With r²SCAN, we obtain for HfRh₂Ge (I4/mmm, No. 139) a worst-axis ρ_0λ of 74.3 ×10⁻¹⁶ Ω m².
With r²SCAN, we obtain for Mn3Ir (P63/mmc) a worst-axis ρ_0λ of 21.1 ×10⁻¹⁶ Ω m² and a transport spin polarization P_t of -43 %.
With r²SCAN, we obtain for Sn₄Zn₃IrSr₂ (P4̄m2, No. 115) a worst-axis ρ_0λ of 32.9 ×10⁻¹⁶ Ω m².
Calculations on Y3CuIn3Ge2 (P-62m) with r²SCAN yield a worst-axis ρ_0λ of 23.9 ×10⁻¹⁶ Ω m².
Calculations on CoTi₄Zr (C2/m, No. 12) with r²SCAN yield a worst-axis ρ_0λ of 42.3 ×10⁻¹⁶ Ω m².
Calculations on La2Ag3Ga (Imm2) with r²SCAN yield a worst-axis ρ_0λ of 28.4 ×10⁻¹⁶ Ω m².
Calculations on RhGe₂ (C2/m, No. 12) with r²SCAN yield a worst-axis ρ_0λ of 39.1 ×10⁻¹⁶ Ω m².
With r²SCAN+rVV10, we obtain for ordered Ba₂In₀.₅Ga₀.₅ (P4/mmm, No. 123) a worst-axis ρ_0λ of 103 ×10⁻¹⁶ Ω m².